First-principles data

| crystal | space group | case | expt. | theory | remark | result |
|---|---|---|---|---|---|---|
| Ti(cyclo[CCHCHCHCH])(N(CH3)2)3 adsorbed on Si-terminated TiSi(210) (axes b < c < a) | - | - | - | rev-vdW-DF2 | - | adsorbate net charge from Bader charge analysis -0.93 e; adsorption-induced work function change at a coverage of one adsorbate per 1.95 nm² -0.91 eV; highest-frequency harmonic mode of the adsorbate 3141 1/cm |
| atomic H adsorbed on bare NiSi(010), in the setting Pnma, whose b is the shortest axis | - | coverage 0.89 per nm² | - | r2SCAN+rVV10 | not checked against measurements; the thin slab distorts; the surface is metastable, as it has a lower form | E_slab+ads − E_slab − E_ads,free -3.01 eV; adsorption energy using one-half the total energy of free H2 as the zero -0.67 eV |
| the reaction SiH2I* → SiHI* + H* on Si-terminated NiSi2(111) | - | - | - | optB88-vdW//rev-vdW-DF2 | the same calculation in rev-vdW-DF2 missed its lab check | reaction barrier measured from the adsorbed reactant 0.77 eV |
| the reaction ZrCl3* → ZrCl2* + Cl* on Si-terminated ZrSi2(021) (axes c < a < b) | - | - | - | RPBE//rev-vdW-DF2 | this method puts whole depositions too far uphill | ΔE_r (each adsorbed species calculated separately) -0.04 eV |
| amorphous SiO2 surface with OH at an areal density of 4.1 nm⁻² | - | F atom (bonded to Si of the surface) of reacted WF6 (split into F5W (on O) and F (on Si)), areal coverage of 0.69 per square nanometer | - | r2SCAN ΔSCF on r2SCAN+rVV10 geometries | its lab check passed, but had no case like this; one small patch, and a learned potential made the glass; the surface is metastable, as it has a lower form; other products may be lower | E_B(F 1s) (adsorbate-free surface E_vac = 0, calibrated to one experimental line) 692.53 eV |
| wurtzite AlN | P63mc | isotropic average | thermal conductivity = 260 W/(m K) (wurtzite) | HSE06 (partly with r2SCAN force constants) + Boltzmann transport (3- and 4-phonon and isotope scattering) | only informally compared with measurements | κ_lat(200 K) 731 W/m·K; κ_lat(300 K) 340 W/m·K; κ_lat(400 K) 219 W/m·K; κ_lat(600 K) 129 W/m·K |
| aqueous cleavage of the Si-O bond of Si(OH)3-OAs(OH)2 (a cluster model of arsenic-doped oxide) by HF with H3O⁺ | - | associative route in 1 M pre-associated etchant with 3 extra explicit solvent waters | - | ωB97M-V/SMD//B3LYP-D4 | this method missed its lab check; in ωB97M-V/SMD it lies below a neighboring minimum, so is no barrier from that side | free energy of the third activated complex (H transfer) relative to the sum of the individual reactant free energies at 25 °C 32.3 kJ mol⁻¹ |
| amorphous 4:2:3 indium-gallium-zinc oxide | - | Zn atom (bonded to 4 O; 3.42 Å from the defect) at interstitial H (charge -1; as a hydroxyl; nearest metals In at 2.4 Å, In at 2.5 Å, Ga at 2.9 Å, Ga at 2.9 Å and In at 3.1 Å) | - | r²SCAN | not checked against measurements; a learned potential made the glass; it may ionize in a larger cell; metals trap two of the electrons, and in HSE06 such forms are almost never as stable as charge +1; includes a lasting rearrangement of the glass; without the cell's charged background, about 0.2 eV higher per unit of positive charge; with the core hole its sign may differ | initial-state Zn 1s binding energy relative to the average for zinc in the defect-free film 0.34 eV; Zn 1s binding energy shift without final-state effects, relative to the same atom in the absence of the defect 0.15 eV |
| Pca2_1 Hf0.5Zr0.5O2 (100) slab in vacuum (4 cation layers) | - | P_s along c, interleaved Hf and Zr atomic layers, double-sided H2O adsorption, 2 per side per 26 Å² cell | - | HSE06 on r2SCAN+rVV10 geometries | not checked against measurements; sensitive to the arrangement of H | E_vac(P+ face) − E_vac(P− face) -0.30 eV; shift in bulk-based ionization potential from the bare-slab value (averaged over both surfaces) -1.59 eV |
| beta-Si3N4 | P63/m | Pt on Si's site, charge -1, spin 1/2, about C1 symmetry, nucleus: Pt with 4 N at 1.97 to 2.12 Å, part of the defect and with the most spin | - | DD-PBE0 on HSE06 geometries | - | spin density integrated over the atom's Voronoi cell 0.545 electrons |
| splitting of chemisorbed Si2Cl6 into adsorbed SiCl2SiCl3 and a chlorine adatom on Si-terminated MoSi2(112) with the tetragonal structure | - | - | - | harmonic transition-state theory on RPBE//rev-vdW-DF2 | the saddle is mainly another motion than the bond's breaking; the reactant is unbound in this method, so this means little | log10 k_fwd (s⁻¹) at 200 °C 3.8; log10 k_fwd (s⁻¹) at 300 °C 5.2; log10 k_fwd (s⁻¹) at 400 °C 6.3 |
| gas-phase dissociative ionization e⁻ + YCl2(NHMe) → YCl2 + NHMe⁺ (rearranged) + 2 e⁻ | - | - | - | PBE0-D3(BJ)//ωB97X-D3(BJ) | not checked against measurements | minimum energy thermochemically required for the reaction at 0 K 9.98 eV |
| bare Ru(0001) | - | C atom (bonded to H and 2 C, and to Ru of the surface; one of 3 alike) of intact adsorbed benzene, coverage 0.99 per nm² | - | r2SCAN+rVV10 | - | carbon–hydrogen bond length 1.08 Å; d(C–C) 1.44 Å; distance from adsorbate C to the bonded surface Ru atom 2.15 Å; height relative to the topmost heavy atom of the surface before adsorption 2.2 Å |
| diffusion of the interstitial C along the coincidence interface of Al3Sc(111) with Ti-terminated TiN(111) | - | 1:4 heterointerface supercell, azimuthal angle 0°, misfit strain of -3.4% and -3.4% accommodated in TiN | - | r²SCAN | this method missed its lab check; an idealized interface | energy barrier to migration along [10-1] 1.67 eV; energy barrier to migration along [-12-1] 1.67 eV; lowest activation energy for migration along the boundary minus that in the bulk -0.31 eV; migration barrier in the easiest direction minus the bulk's, plus the segregation energy -0.99 eV |
| a-InZnO (In:Zn = 1:3) | - | H atom (neighbours Zn at 1.68 Å (which has 4 O), Zn at 2.00 Å (5 O), Zn at 2.24 Å (4 O); nearest O at 2.14 and 2.21 Å) with the most spin in its sphere at interstitial H (charge 0; as H on metal; nearest metals Zn at 1.7 Å, Zn at 2.0 Å, Zn at 2.2 Å, Zn at 2.7 Å and Zn at 2.8 Å) | - | LAK on r2SCAN geometries | a learned potential made the glass; the structure isn't a minimum in HSE06; this form is never the stable one in HSE06 | isotropic ¹H HFCC 808 MHz; principal value of A(¹H) with the smallest magnitude 804 MHz; middle eigenvalue of the ¹H hyperfine matrix (ordered by magnitude) 807 MHz; ¹H hyperfine interaction along the principal axis of strongest coupling 812 MHz |
| gas-phase ion-pair formation e⁻ + SnHMe3 → SnHMe2⁺ + CH3⁻ + e⁻ | - | - | - | r2SCAN-D4//ωB97X-D3(BJ) | not checked against measurements | minimum energy thermochemically required for the reaction at 0 K 9.58 eV |